DFT results

Q: What does DFT-LDA give for CdPtH6 [No. 148] (at 3 GPa)?
A: The conduction-band effective mass is 0.39 mₑ.

Task: estimate the GGA-PBEsol result for InAlO3 [No. 194] (-1% biaxial strain in the (0001) plane).
Answer: conduction-band effective mass 0.27 mₑ

Task: estimate the rSCAN result for Cs2Pb2Cl3Br3 [No. 115].
Answer: conduction-band effective mass 0.27 mₑ

Task: estimate the r²SCAN result for Ba6SiGeO10 [No. 121] (+0.5% biaxial strain in the (110) plane) (remark: doubtful).
Answer: conduction-band effective mass 0.57 mₑ

Q: What does GGA-PBE give for BaSrAsI [R3m]?
A: The conduction-band effective mass is 0.43 mₑ.

Q: What does revPBE give for rorisite (CaFCl)?
A: The conduction-band effective mass is 0.72 mₑ.

Q: What does DFT-LDA give for α-SnCN2H5I3 [No. 38] (remark: doubtful: the gap is so narrow that the bands may be inverted)?
A: The conduction-band effective mass is 0.11 mₑ.

Q: What does DFT-LDA give for YTaBr7Cl [No. 1] (+2.4% biaxial strain in the (100) plane)?
A: The conduction-band effective mass is 1.40 mₑ.

Q: What does SCAN give for MnO [No. 166] (+2% uniaxial strain along [11-20])?
A: The conduction-band effective mass is 0.33 mₑ.

Q: What does mBJ give for tetragonal YOCl?
A: The conduction-band effective mass is 1.10 mₑ.

Task: estimate the GGA-PBE result for SrPbSnTiO6 [I-4] (+0.75% biaxial strain in the (100) plane) (remark: doubtful).
Answer: conduction-band effective mass 0.60 mₑ

Q: What does PBE+D3 give for KAu3S2 [No. 12] (-2.25% biaxial strain in the (001) plane, other dimensions held)?
A: The conduction-band effective mass is 0.40 mₑ.

Task: estimate the r²SCAN result for Ti2Si3C5 [No. 160] (remark: doubtful).
Answer: conduction-band effective mass 0.75 mₑ

Q: What does GGA-PBEsol give for chalcopyrite ZnSnP2 [I-42d] (+0.8% biaxial strain in the (100) plane)?
A: The conduction-band effective mass is 0.06 mₑ.

Task: estimate the GGA-PBE result for InGa2AlO6 [No. 146] (+2% biaxial strain in the (0001) plane).
Answer: conduction-band effective mass 0.22 mₑ

Q: What does GGA-PBEsol give for diopside (CaMgSi2O6) [C2/c]?
A: The conduction-band effective mass is 0.43 mₑ.

Q: What does GLLB-SC give for HgCd3S4 [No. 156]?
A: The conduction-band effective mass is 0.13 mₑ.

Q: What does GFN1-xTB (tight binding) give for W4S3Se5 [P3m1]?
A: The conduction-band effective mass is 0.75 mₑ.

Task: estimate the r²SCAN result for YTaO4 [No. 115] (remark: doubtful).
Answer: conduction-band effective mass 0.74 mₑ

Q: What does PBE+D3(BJ) give for natrite (Na2CO3)?
A: The conduction-band effective mass is 0.61 mₑ.

Task: estimate the GGA-PBE result for β-Si3N4 (+2.4% uniaxial strain along [1-100]) (remark: doubtful).
Answer: conduction-band effective mass 0.51 mₑ
Measurements on Si3N4 (amorphous) find an electron mass of 0.5 m_e (film, approximate value).

Q: What does GGA-PBEsol give for In4GaScN6 [Cm]?
A: The conduction-band effective mass is 0.15 mₑ.

Q: What does GGA-PBEsol give for TaSbO5 [No. 6]?
A: The conduction-band effective mass is 0.48 mₑ.

Q: What does mBJ give for CsInP2S6 [Imm2]?
A: The conduction-band effective mass is 1.00 mₑ.

Task: estimate the WC result for rhombohedral BaTiO3 [R3m].
Answer: conduction-band effective mass 0.89 mₑ
Experimentally, BaTiO3 (phase not stated) has an electron mass of 10 m_e (smallest effective mass, slightly oxygen-deficient).

Q: What does GGA-PBE give for Pb2CaMoO6 [Fm-3m]?
A: The conduction-band effective mass is 0.73 mₑ.

Task: estimate the GGA-PBE result for Sc2AlN3 [Immm] (-0.5% biaxial strain in the (001) plane).
Answer: conduction-band effective mass 0.31 mₑ

Q: What does GGA-PBE give for ZrGeSiN4 [No. 8] (remark: doubtful: the gap is so narrow that the bands may be inverted)?
A: The conduction-band effective mass is 0.19 mₑ.

Task: estimate the SCAN result for Na2Be2AsSb [P-6m2].
Answer: conduction-band effective mass 0.46 mₑ

Q: What does LAK give for Bi2PbSnO6 [No. 148]?
A: The conduction-band effective mass is 0.62 mₑ.

Q: What does GFN1-xTB (tight binding) give for a 2D sheet of W2S3Se?
A: The conduction-band effective mass is 0.41 mₑ.

Task: estimate the GGA-PBEsol result for Cu2InAlO4 [Imm2] (-2% biaxial strain in the (100) plane).
Answer: conduction-band effective mass 0.59 mₑ